Simulation summary

Task: estimate the DD-RSH-CAM result for a Li-for-Ca substitution (Li(Ca)) in alpha-calcium fluoride (remark: this method missed its lab check on levels).
Answer: luminescence band width at 300 K for capture of an electron by the defect with charge 0 1.20 eV

Q: What does DD-RSH-CAM give for a W-for-Zr substitution (W(Zr)) in HZO in P-1, triclinic (an ordered alloy)?
A: The full width at half maximum of the emission band at 300 K for hole capture at charge +1 is 0.69 eV.

Q: What does HSE give for a vanadium-for-Zr substitution in zirconia in P42/nmc, tetragonal (remark: a charge may not be stable; this method missed its lab check on levels)?
A: The full width at half maximum of the emission band at 300 K for hole capture at charge -1 is 0.75 eV.

Q: What does DD-RSH-CAM give for a Sr-for-Ga substitution (Sr(Ga)) in beta-gallium oxide (on the 4i site with 6 O neighbours at a mean 2.00 Å) (remark: a lower state may be missing; this method missed its lab check on levels)?
A: The luminescence band width at 300 K for capture of an electron by the defect with charge 0 is 0.73 eV.

Task: estimate the HSE result for a Be-for-In substitution (Be(In)) in Al7InN8 in Cm, monoclinic (an ordered alloy) (remark: not checked against measurements).
Answer: luminescence band width at 300 K for capture of an electron by the defect with charge 0 0.70 eV

Q: What does DD-RSH-CAM give for a Pd-for-Si substitution (Pd(Si)) in 4H-silicon carbide (on the 2b site with 4 C neighbours at a mean 1.89 Å)?
A: The luminescence band width at 300 K for capture of an electron by the defect with charge 0 is 0.38 eV.

Task: estimate the HSE result for interstitial Ta (Ta(i)) in sphalerite zinc telluride (remark: a lower state may be missing; this method missed its lab check on levels).
Answer: full width at half maximum of the emission band at 300 K for hole capture at charge +1 0.27 eV

Q: What does DD-RSH-CAM give for a Sb-for-Zn substitution (Sb(Zn)) in zinc blende ZnSe?
A: The full width at half maximum of the emission band at 300 K for hole capture at charge 0 is 0.40 eV.

Q: What does DD-RSH-CAM give for an As-for-Ge substitution (As(Ge)) in cristobalite-like germanium diselenide in I-42d, tetragonal (remark: a charge may not be stable; this method missed its lab check on levels)?
A: The full width at half maximum of the emission band at 300 K for hole capture at charge 0 is 0.45 eV.

Q: What does HSE give for interstitial Ti (Ti(i)) in AlAs4In3 in P-43m, cubic (an ordered alloy) (remark: a lower state may be missing; this method missed its lab check on levels)?
A: The luminescence band width at 300 K for capture of an electron by the defect with charge +3 is 0.21 eV.

Task: estimate the DD-RSH-CAM result for a W-for-Y substitution (W(Y)) in rhombohedral yttrium oxyfluoride.
Answer: full width at half maximum of the emission band at 300 K for hole capture at charge +1 0.83 eV

Task: estimate the DD-RSH-CAM result for a Ti-for-Si substitution (Ti(Si)) in hafnium silicate in I41/amd, tetragonal (remark: this method missed its lab check on levels).
Answer: full width at half maximum of the emission band at 300 K for hole capture at charge -1 0.87 eV